Computed values

Compound	System	Method	Remark	Result
gas-phase reaction SbMe2(NHMe) → SbMe2 + NHMe	-	a collision-limit estimate on r²SCAN-D4//PBE0-D3(BJ)	not checked against measurements	log10 of the upper limit to the high-pressure-limit rate constant (s⁻¹) at 200 °C -5.9; log10 of the upper limit to the high-pressure-limit rate constant (s⁻¹) at 300 °C -1.6; log10 of the upper limit to the high-pressure-limit rate constant (s⁻¹) at 400 °C 1.4
the reaction Ir(CH2CHCH2)3* → Ir(CH2CHCH2)2(CH2CCH2)* + H* on Ir(111)	-	harmonic transition-state theory on RPBE//rev-vdW-DF2	the reactant is unbound in this method, so this means little	log₁₀ of the forward rate constant k_f (s⁻¹) at 200 °C 10.1; log₁₀ of the forward rate constant k_f (s⁻¹) at 300 °C 10.7; log₁₀ of the forward rate constant k_f (s⁻¹) at 400 °C 11.1
free-standing rock-salt (Fm-3m) AlN(110) slab with 3 cation layers	no adsorbates	r²SCAN+rVV10	not checked against measurements	surface stress σ_s parallel to the 2.85 Å side of the cell (+ tensile, − compressive) -6.70 N/m; surface stress perpendicular to the 2.85 Å cell edge (tensile positive) 12.39 N/m; magnitude of the surface shear stress along the 2.85 Å cell edge 0.05 N/m
amorphous InGaZnO4	Zn atom (bonded to 5 O; 3.78 Å from the defect) at an O vacancy (charge 0; the missing O was bonded to 3 In and 1 Ga; nearest metals Ga at 1.8 Å, In at 2.0 Å, In at 2.3 Å, In at 2.6 Å and Ga at 3.6 Å)	LAK on r²SCAN geometries	such values missed their lab check; a learned potential made the glass; it may ionize in a larger cell; the sign means little, as η is near 1	C_Q(⁶⁷Zn) -14.0 MHz
fourth transition state in the aqueous cleavage of the Si-N bond of Si(NH2)3-NH2 (a cluster model of silicon nitride) by H3PO4 with H3O⁺	3 further explicit waters, etchant at 1 mol/L, its parts already together, associative path; at this point: 2 H transfers	B3LYP-D4/C-PCM	-	Si–N_LG distance (LG: leaving group) 1.839 Å; imag. freq. (abs. value) 934 cm⁻¹
a-C:H (36 at.% H, C96H54)	one HF molecule, guest in the most stable position of one cell, its centre 2.38 Å from the nearest atom of the empty glass, nearest guest–host pair H–C at 2.12 Å	rev-vdW-DF2 on r²SCAN+rVV10 geometries	not checked against measurements; the glass is a bond-switching model	solution energy E_sol (gas-phase reference, negative = bound) -0.50 eV
bare Cu(111)	reaction Hf(OiPr)4 → C12H27HfO4* + H* (by C-H scission; Hf(OiPr)4 = tetraisopropoxohafnium) at a full inhibitor layer of aniline (bound by aniline → C6H6N* + ½ H2; 5.4 per nm²), 1.48 nm² cell	rev-vdW-DF2//r²SCAN+rVV10	not checked against measurements; a surface atom is drawn up, over an unknown barrier; the inhibitors move aside, over an unknown barrier	E(adsorbed products) − E(separated reactants) 1.47 eV
a-Ga-Zn-O (cation ratio Ga:Zn = 1:5)	O atom (bonded to 4 Zn at 1.93 to 2.06 Å), defect-free, melt-quenched sample 1	HSE06 on r²SCAN geometries	such values missed their lab check; a learned potential made the glass	C_Q(¹⁷O) 3.52 MHz
silicon dangling bond backed by one germanium, one oxygen and one silicon atom near the interface of HfO2/SiO2 on Si0.75Ge0.25(001) strained to the silicon lattice	0.6 Å into the Si0.75Ge0.25 from interface 1, the upper (001) face of Si0.75Ge0.25 against SiO2, total charge 0, reaction: Si-H + H2O → Si-OH + H2	r²SCAN+rVV10 + transition-state theory with a kT/h prefactor	one path at one site in one model; not checked against measurements	common logarithm of the forward rate coefficient in s⁻¹, with zero-point correction, at 125 °C -29.0; common logarithm of the forward rate coefficient in s⁻¹, with zero-point correction, at 400 °C -11.7
SiN(C(CH3)(NCH3))(CH3) adsorbed on Ni-terminated δ-Ni2Si(100) (axes b < a < c)	-	optB88-vdW//rev-vdW-DF2	the same calculation in rev-vdW-DF2 missed its lab check; the surface itself rearranges	formation energy (gas-phase reference states: CH4, NH3, SiH4, H2) 2.06 eV
silicon (space group Fd-3m) substitutionally doped with boron to 2.3×10²⁰ atoms/cm³ (0.463 atomic percent)	neutral dopants on a regular lattice, r2SCAN cell of the dopant-free crystal, SOC off	LAK on r²SCAN geometries	not checked against measurements	doped-to-undoped band velocity ratio at the Fermi surface, corrected for supercell band folding 0.99; spectral weight retained by the unfolded band at E_F 99 %; B band character at E_F 1.0 %; projected weight of the undoped band on the atom to be replaced, at the Fermi surface 0.5 %
monoclinic HfO2 (-111) surface after fluorination (18.3 × 10¹⁴ F atoms/cm²)	Cl atom (bonded to Hf, and to Hf of the surface) of intact adsorbed HfCl4, adsorption density 0.76 nm⁻²	HSE06 ΔSCF on r²SCAN+rVV10 geometries	not checked against measurements; the surface is metastable, as it has a lower form; partly dissociated, with a bond stretched by over 18%; a bond of the surface opens	Cl 2p3/2 XPS chemical shift referenced to the Cl atom bonded to Hf in the free HfCl4 molecule -0.63 eV
a (001) superlattice of rutile TiO2 and ZrO2	2 and 2 cation planes in turn, stress-free, space group I-4, the ideal rutile cell's axes a ≤ b	DFT-PBEsol	the same calculation in r2SCAN+rVV10 missed its lab check; undoped rutile TiO2 comes out much too soft	polar soft-mode frequency ω_SM along a 163 cm⁻¹; b-axis soft-mode frequency 163 cm⁻¹; polar soft-mode frequency ω_SM along c 170 cm⁻¹; soft-mode share of the a-axis lattice permittivity 0.84; fraction of the b-axis ionic permittivity due to the soft mode 0.84; relative weight of the soft mode in the phonon part of the permittivity (E ∥ c) 0.17
phosphosilicate glass (PSG) with P:Si = 1:8 (Si32P4O74 model)	one NH3 molecule, at the transition state in the bottleneck of one simulation cell, within a ring of 7 Si and 7 O, centered 2.44 Å from the nearest atom of the unperturbed glass, shortest contact H···O 2.03 Å	r²SCAN+rVV10	the glass is a bond-switching model	net molecular charge (Bader) 0.01 e; maximum intramolecular bond distance 1.019 Å; maximum displacement magnitude among the glass matrix atoms 0.31 Å; energy cost of deforming the glass 0.28 eV
hydroxylated monoclinic ZrO2(-111) (bridging OH density 4.5 nm⁻²)	band of the bend of OH bonded to two Zr (the lower in wavenumber of 2 such; 2 modes per cell) at the reacting site before the step O-H* + HfCl4 → O-HfCl3* + HCl, A_cell = 1.3 nm²	DFT-PBEsol	not checked against measurements; rough, from few k-points	IR band intensity per simulation cell (sum over both field directions parallel to the surface) 220 km/mol
gas-phase dissociative ionization e⁻ + (CH2SiH3)2 → CH2SiH3⁺ (rearranged) + CH2SiH3 + 2 e⁻	parent molecule: 1,4-disilabutane	ωB97M-V//ωB97X-D3(BJ)	not checked against measurements	thermochemical onset at 0 K 10.40 eV